low-density amorphous InGaZnO4 (5.53 g/cm³), O atom (bonded to 1 Ga and 2 Zn at 1.81 to 1.95 Å), defect-free, quenched sample 6 | HSE06 on r2SCAN geometries (remark: such values missed their lab check; a learned potential made the glass) | quadrupole coupling C_Q of ¹⁷O: 4.45 MHz